Simulation summary

## orthorhombic Pt$_2$AgZn [Pmmm, orthorhombic], (100) plane strained biaxially by +2%
DFT (PBEsol) results
maximum first-shell bond length around platinum: 3.131 Å
strain along the (100) plane normal: -1.692 %

## monoclinic Ti$_3$GeO$_8$ [Pm, monoclinic]
DFT (PBEsol) results
V/N: 16.0 A^3/atom

## tetragonal KAg$_2$PS$_4$ [I$\bar{4}$2m, tetragonal], at a pressure of 6 GPa
DFT (PBEsol) results
ΔV/V: -11.39 %

## monoclinic InGaSnO$_5$ [P2/m, monoclinic], -4.5% equibiaxial strain in (001), other strain components zero
DFT (PBE) results
avg. NN distance r$_{NN}$: 1.926 Å
smallest first-neighbour distance of tin: 1.968 Å
maximum first-shell bond length around tin: 2.108 Å